Simulation summary

crystal & space group & functional & result \\
\hline
PdF$_5$ (palladium fluoride) & C2/c, no. 15 & r2SCAN+rVV10 & effective electron mass at 7° to the a direction 2.8 m₀; m$_e$* (7° from c*) 12 m₀; electron effective mass along the b axis 12 m₀ \\
FeH$_6$P$_3$O$_6$ & R-3, no. 148 & r2SCAN+rVV10 & m$_e$* in the ab plane 46 m₀ \\
Ac$_2$Cs$_3$Se$_6$Tm & C2/m, No. 12 & r2SCAN+rVV10 & electron effective mass along the b axis 0.49 m₀; electron effective mass m* parallel to the reciprocal axis a* 0.50 m₀; effective electron mass in the c direction 0.59 m₀ \\
YMgAlS4 & Imma & r2SCAN meta-GGA & electron effective mass along [100] 0.32 m₀; electron effective mass along the b axis 0.38 m₀; effective electron mass in the c direction 0.44 m₀ \\
V$_2$Se$_3$ (vanadium selenide) & P1, no. 1 & r2SCAN meta-GGA & conduction-band effective mass at 21° from [01−1] 1.8 m₀; electron eff. mass (20° off the (100) normal) 4.5 m₀; conduction-band effective mass at 13° from [011] 6.4 m₀ \\
KCsSeO$_3$ & P-3m1, no. 164 & r2SCAN meta-GGA & m$_e$* in the ab plane 1.5 m₀; effective electron mass in the c direction 2.6 m₀ \\
C$_2$H$_8$CdCl$_2$N$_4$S$_2$ & Pmn2$_1$, no. 31 & r2SCAN+rVV10 & electron effective mass along [100] 0.78 m₀; electron effective mass along the b axis 0.92 m₀; effective electron mass in the c direction 3.0 m₀ \\
SrCo$_2$As$_2$O$_8$ & R-3, no. 148 & r2SCAN+U & m$_e$* in the ab plane 0.38 m₀; effective electron mass in the c direction 0.47 m₀ \\
RaSr$_3$Cl$_8$ (radium strontium chloride) & I4/mmm, no. 139 & r2SCAN+rVV10 & m$_e$* in the ab plane 0.48 m₀; effective electron mass in the c direction 0.49 m₀ \\
RbKC2 & Pnma & r2SCAN meta-GGA & electron effective mass along the b axis 0.91 m₀; electron effective mass along [100] 1.5 m₀; effective electron mass in the c direction 3.5 m₀ \\
C44H26 & P-1 & r2SCAN+rVV10 & conduction-band effective mass at 20° from [111] 0.48 m₀; conduction-band effective mass at 8° from [1−11] 2.4 m₀; conduction-band effective mass at 19° from [10−1] 23 m₀ \\
Gd2Ti4O11 & C2/c & r2SCAN meta-GGA & effective mass m$_n$* for electrons 4° away from the c axis 6.7 m₀; electron effective mass along the b axis 7.5 m₀; electron eff. mass (4° off the (100) normal) 24 m₀ \\